DFT results

Sn3S2Se4 (space group R3, #146), nanosheet, layer count 2 by HSE06@PBE → calculated band gap Eg 1.47 eV
CaF2-type nickel disilicide, (111)-oriented surface, slab thickness = 18.7 Å by r2SCAN meta-GGA → vacuum work function 4.68 eV [lab value: NiSi2 (Fm-3m): work function 5.03 eV]
LiHgP (space group R3m, #160), (111) biaxial strain, ε∥ = +3% by r2SCAN+D3(BJ) → calculated occupied-unoccupied gap 0.079 eV
Si3C (space group R3m, #160), (11-20)-oriented surface, slab thickness = 6.6 Å by DFT (PBEsol) → electronic density of states near the Fermi level (within about 0.2 eV) 0.339 states/eV per atom
RuPtPd4Bi6 (space group R-3, #148) by rev-vdW-DF2 → electronic density of states near the Fermi level (within about 0.4 eV) 0.548 states/eV per atom
AgIn2 (space group P-3m1, #164), (10-11)-oriented surface, slab thickness = 5.4 Å by DFT (PBE) → avg. NN distance rNN 2.865 Å, slab thickness between the outermost nuclei 4.888 Å, min. internuclear distance 2.821 Å
Ba2HfO4 (space group I4/mmm, #139), (001)-oriented surface, slab thickness = 20.4 Å by DFT-LDA → ionization potential 3.45 eV
Zr2Rh (space group I4/mcm), Ni substituting for Rh, 1 in 8 by PET-OMat-S (machine-learned potential) → substitution energy 0.63 eV
YScInN3 (space group I4mm, #107) by r2SCAN meta-GGA → heat of formation -1.34 eV/atom
Cu3Sn (space group P63/mmc, #194), neutral H at an interstitial site, supercell of 24 atoms, under copper-rich conditions by DFT (PBEsol) → formation energy 0.75 eV
Cd2SSe (space group P63mc, #186), (10-10)-oriented surface, slab thickness = 11.0 Å by r2SCAN meta-GGA → avg. NN distance rNN 2.523 Å, slab thickness between the outermost nuclei 10.08 Å, min. internuclear distance 2.379 Å
Cd3HgMgSe5 (space group Cm, #8) by DFT (PBEsol) → hole conductivity effective mass (directional harmonic mean) 0.142 m0
LaCoSi (space group P4/nmm, #129) by optB86b-vdW → magnetic moment per atom 0.10 μB/atom
Ni2SSe (space group P-6m2, #187), (11-20)-oriented surface, slab thickness = 3.5 Å by PET-OMat-S (machine-learned potential) → γ_surf 0.14 J/m2
HfTiO4 (hafnium titanate) (space group P21, #4), (001)-oriented surface, slab thickness = 10.1 Å by DFT (PBEsol) → electron affinity χ 1.84 eV
Mg4GeSiO8 (space group P3m1), neutral Mg vacancy (site 2 of 2), 28-atom cell by DFT (PBEsol) → mean outward relaxation of the nearest neighbours around the defect 0.071 Å, displacement d_max of the most displaced host atom 0.079 Å